Simulation summary

formula; system; method; remark; min(a_pc, b_pc, c_pc) [angstrom]; intermediate pseudocubic lattice parameter [angstrom]; max(a_pc, b_pc, c_pc) [angstrom]
HfO₂ (polar orthorhombic Pca2₁) doped with Ba on 3.12% of the cation sublattice and charge-balanced by vacancies on 1.56% of O sites; clamped to the polar phase's (001) plane at -3% biaxial strain, in its own lowest orientation, one quasi-random Hf31BaO63 cell; r2SCAN meta-GGA; not checked against measurements; 4.882; 5.111; 5.322
antipolar o-Hf₀.₅Zr₀.₅O₂ (Pbca) with 12.5% of cation sites occupied by Sc and 12.5% by Ta; stress-free, one quasi-random Hf12Zr12Sc4Ta4O64 cell; r2SCAN+rVV10; not checked against measurements; 4.983; 5.044; 5.212
Dy-doped tetragonal (P42/nmc) Hf₀.₅Zr₀.₅O₂ with Dy on 12.5% of cation sites and compensating vacancies on 3.12% of O sites; stress-free, one quasi-random Hf14Zr14Dy4O62 cell; DFT-LDA; "not checked against measurements; the tetragonal cell is distorted, and is tetragonal only on average; nearer to cubic than to tetragonal"; 5.067; 5.074; 5.077
antipolar orthorhombic (Pbca) ZrO2 with Nd on 18.8% of the cation sites and compensating vacancies on 4.69% of the O sites; stress-free, one quasi-random Zr26Nd6O61 cell; r2SCAN+rVV10; not checked against measurements; 5.161; 5.181; 5.273